Compound & Symmetry & System & Theory & Result \\
\hline
B2 NiAl & Pm-3m & +0.8% biaxial strain in the (111) plane & EAM (force field) & energy relative to the unstrained structure 1.594 meV/atom; half-trace of the in-plane stress tensor (compression negative) 2.766 GPa \\
NbP & I41md & +2% biaxial strain in the (001) plane & GGA-PBE & energy relative to the unstrained structure 13.79 meV/atom; half-trace of the in-plane stress tensor (compression negative) 7.016 GPa \\
TiHf3C3N & R3m & +2% biaxial strain in the (0001) plane, other dimensions held & SevenNet-0 (machine-learned potential) & energy relative to the unstrained structure 16.85 meV/atom; half-trace of the in-plane stress tensor (compression negative) 10.98 GPa \\
molybdenum phosphide (MoP) & P6_3/mmc & ε_[1-100] = -1.5%, uniaxial & GGA-PBEsol & energy relative to the unstrained structure 2.839 meV/atom; tension-positive uniaxial stress -4.294 GPa \\
tungsten disulphide (WS2) & - & 2D slab, under an in-plane biaxial strain of +1% & GFN1-xTB (tight binding) & energy relative to the unstrained structure 2.538 meV/atom; average in-plane stress σ_2D (+ tensile, − compressive) 1.340 N/m \\
Sr2ZrRuO6 & I4/m & ε_[100] = +1%, uniaxial & MACE-MPA-0 (machine-learned potential) & energy relative to the unstrained structure 0.642 meV/atom; tension-positive uniaxial stress 1.534 GPa \\
ordered WS1.75Se0.25 & P3m1 & +2.4% (0001) biaxial strain & PET-OMat-S+D3(BJ) (machine-learned potential) & energy relative to the unstrained structure 16.56 meV/atom; half-trace of the in-plane stress tensor (compression negative) 6.000 GPa \\
rutile TiO2 & P42/mnm & +2.4% uniaxial strain along [001], other dimensions held & GGA-PBE & energy relative to the unstrained structure 8.167 meV/atom; tension-positive uniaxial stress 10.44 GPa \\
CFTSe (Cu2FeSnSe4) & Fmm2 & -0.8% (100) biaxial strain & MACE-MPA-0 (machine-learned potential) & energy relative to the unstrained structure 0.817 meV/atom; half-trace of the in-plane stress tensor (compression negative) -0.697 GPa \\
Ti2Ta2Ru5Al & Amm2 & under uniaxial strain of +2% in the [001] direction, other dimensions fixed & MACE-MPA-0 (machine-learned potential) & energy relative to the unstrained structure 6.517 meV/atom; tension-positive uniaxial stress 6.794 GPa \\
In2YAlN4 & P3m1 & +1.5% biaxial strain in the (0001) plane & GGA-PBE & energy relative to the unstrained structure 4.133 meV/atom; half-trace of the in-plane stress tensor (compression negative) 3.009 GPa \\
cubic barium titanium oxide & - & -0.8% (001) biaxial strain & revPBE & energy relative to the unstrained structure 1.442 meV/atom; half-trace of the in-plane stress tensor (compression negative) -2.308 GPa \\
Rh5B4 & P63/mmc & -1% uniaxial strain along [11-20] & GGA-PBEsol & energy relative to the unstrained structure 0.675 meV/atom; tension-positive uniaxial stress -1.937 GPa \\
zinc silicate-II & - & -0.75% (001) biaxial strain & GGA-PBE & energy relative to the unstrained structure 0.642 meV/atom; half-trace of the in-plane stress tensor (compression negative) -1.012 GPa \\
2H-tungsten diselenide & P6_3/mmc & -3% biaxial strain parallel to (0001), zero out-of-plane strain & GFN1-xTB (tight binding) & energy relative to the unstrained structure 23.10 meV/atom; half-trace of the in-plane stress tensor (compression negative) -6.935 GPa \\
ordered MoS0.5Se1.5 & - & 2D slab, uniaxial ε = -3% along the shortest lattice translation & GFN1-xTB (tight binding) & energy relative to the unstrained structure 7.358 meV/atom; in-plane uniaxial stress (+ tensile, − compressive) -2.538 N/m \\